[r2SCAN+rVV10] α-cristobalite SiO2(101) with 4.9 single silanols per nm², band of the O-H stretch of weakly hydrogen-bonded OH bonded to Si (the lower in wavenumber of 2 such; one mode per cell) at the reacting site before the step O-H* + Hf(MeCp)2Me(OMe) → O-Hf(MeCp)2(OMe)* + CH4, 1.6 nm² cell: average length of the stretching bonds = 0.968 Å, Cartesian harmonic force constant k coupling the two atoms along their bond = 47.1 eV/Å², hydrogen-bonding distance r(H···O) = 2.30 Å
[rev-vdW-DF2] SiI3CH3* → CH3* + SiI3* on Si/Ti-terminated Ti5Si3(0001) (remark: not checked against measurements; the program warned about an electronic state): reaction energy with each species adsorbed separately = -2.53 eV
[HSE06 on r2SCAN geometries] amorphous In-Ga-Zn-O (In:Ga:Zn = 3:2:1), In atom (bonded to 6 O; 3.77 Å from the defect) at interstitial H (charge +1; as a hydroxyl; nearest metals Ga at 2.4 Å, In at 2.6 Å, Ga at 2.7 Å, Ga at 2.7 Å and In at 3.2 Å) (remark: such values missed their lab check, which had only other elements; a learned potential made the glass): ¹¹⁵In nuclear quadrupole coupling constant (C_Q) = -276 MHz
[PBEsol] amorphous HfO2 with 6.7 OH/nm², band of the bend of OH bonded to two Hf (mixed with the symmetric Hf-O stretch of OH bonded to two Hf; the 7th highest in wavenumber of 7 such; one mode per cell) at the reacting site after the step O-HfCl3* + H2O → O-HfCl2(OH)* + HCl (earlier: HfCl4 binds at O-H and loses Cl as HCl), in-plane cell area of 1.2 nm² (remark: not checked against measurements; one small patch, and a learned potential made the glass; the product may have lower forms; rough, from few k-points): infrared intensity per cell, sum of the two in-plane polarizations = 160 km/mol
[ωB97X-D3(BJ)] gaseous VH(NHMe)3⁻, triplet, anion of: hydridotris(methylamido)vanadium: V–H distance (center to ligand) = 1.756 Å, minimum center–ligand bond length r(V–N) = 1.934 Å, max. central atom-ligand distance d(V-N) = 1.953 Å, minimum H-V-N angle = 99 degrees, largest hydrogen–vanadium–nitrogen bond angle = 122 degrees, smallest N–V–N valence angle = 106 degrees
[HSE06 on r2SCAN geometries] amorphous In-Zn oxide (In:Zn = 2:1), O atom (bonded to 4 In; 3.56 Å from the defect) at an O vacancy holding two H (charge 0; as two H on metals; the missing O was bonded to 4 In; nearest metals In at 2.1 Å, In at 2.3 Å, In at 2.4 Å, In at 2.8 Å and Zn at 3.7 Å) (remark: such values missed their lab check; a learned potential made the glass): ¹⁷O QCC (C_Q) = 2.96 MHz
[r2SCAN on r2SCAN+rVV10 geometries] Ge(100)-(2×1), with one H on each dimer atom, O atom (in OH; bonded to H, and to Ge of the surface) of reacted atomic O (turned into OH (with H from the slab, on Ge)), coverage 0.78 per nm² (remark: other products may be lower): Bader charge on O in the ground state = -1.24 e, Bader charge on O in the core-hole state, including the charge of the hole = -0.76 e, Bader electron gain ΔN of the adsorbate in response to core ionization (overestimates the transferred charge) = 0.33
[HISS] twofold-coordinated N with a dangling bond (bonded to two Si) near Si3N4/Al0.25Ga0.75N interfaces on polar Al0.25Ga0.75N faces, 2.4 Å into the amorphous Si3N4 from interface 2, the N face, (000-1), of Al0.25Ga0.75N against Si3N4, total charge 0, reaction: N-H + H′2 → N-H′ + HH′ (remark: one path at one site in one model; an end point may not be fully relaxed; more than one step, with one saddle converged; the path dips below its end; not checked against measurements): reverse energy barrier = 1.24 eV
[PBEsol on HSE06 geometries] 4H-SiC in P6_3mc, Ti-Mg pair (Ti(Si)–Mg(Si)), 4H host, 0 charge state, spin-1 center on two quasi-cubic Si sites, symmetry close to C1 (remark: such values missed their lab check; the ground state is unsure; not corrected for spin contamination): spin-spin dipolar zero-field splitting parameter D = 989 MHz, spin-spin ZFS parameter abs(E_SS) = 185 MHz
[DD-PBE0 on HSE06 geometries] zinc-blende GaP in F-43m, Ga on P's site, charge -1, spin 1/2, about Cs symmetry, nucleus: Ga with 1 Ga at 2.36 Å and 3 P at 2.36 to 2.40 Å, 2.36 Å from the atom with the most spin, mean of 2 alike (remark: the isotropic part lacks core polarization): ⁶⁹Ga isotropic hyperfine coupling = 66.6 MHz, dipolar hyperfine coupling T(⁶⁹Ga) (A∥ = A_iso + 2T) = 10.2 MHz
[r2SCAN+rVV10//rev-vdW-DF2] the reaction HfNF* → HfN* + F* on Hf/N-terminated HfN(100) (remark: this method puts whole depositions too far uphill): reaction energy with each species adsorbed separately = 0.47 eV
[ωB97M-V/SMD//B3LYP-D4] transition state 1 in the aqueous-phase Si–N scission of the SiCN model cluster Si(OH)3-N(CH3)SiH3 by H3PO4, 3 further explicit waters, etchant at 1 mol/L, associative path; at this point: Si-O forms: WBI(Si–N_leaving) = 0.51, q_IAO(central Si) = 1.87 e, partial charge on the leaving nitrogen from intrinsic atomic orbital analysis = -0.79 e, Si-O Wiberg bond order (forming bond) = 0.16
[HISS] oxygen vacancy near the a-ZrO2/a-Al2O3 interface, a-Al2O3 side of interface 1, d = 0.1 Å (remark: one site in one model; the glass itself may hold the carrier; the same calculation in HSE06 missed its lab check): 0/-1 CTL referenced to the VBM of amorphous ZrO2 = 5.28 eV
[LAK on r2SCAN geometries] ZnTe (F-43m) with I on 1.56% of the Te sites (2.8×10²⁰ cm⁻³), periodic array of neutral dopants, at the undoped r2SCAN+rVV10 lattice, no spin-orbit coupling (remark: not checked against measurements; the sampled k-points may miss some valleys): E_F − E_CBM = 0.404 eV
[RPBE + harmonic transition-state theory on rescaled r2SCAN geometries and vibrations] Mo3Al in Pm-3n, interstitial C (C(i)) diffusion, in 1 bar CH4 + 1 bar H2, dilute limit assumed, compound phases excluded (remark: not checked against measurements): log10 permeability in atoms/(m·s) at 100 °C = -26.7, log10 permeability in atoms/(m·s) at 400 °C = -2.4, log10 permeability in atoms/(m·s) at 800 °C = 9.2
[optB88-vdW//rev-vdW-DF2] dissociation of adsorbed SiH3CH3 into adsorbed SiH2CH3 and H on Co/Si-terminated CoSi(100) with 20.5 preadsorbed Co atoms per nm², in-plane cell area 1.17 nm² (remark: the same calculation in rev-vdW-DF2 missed its lab check on clean surfaces' barriers; an adsorbed state may be short-lived; only an estimate, as no saddle converged): E_TS − E(separately adsorbed products) = 0.73 eV